DFT results

Crystal  System  Functional  Remark  Migration barrier (along [0 0 1]) [eV]
HfO2  He migration by the interstitial mechanism, polar orthorhombic, charge 0  HSE06 hybrid DFT  this method missed its lab check  1.42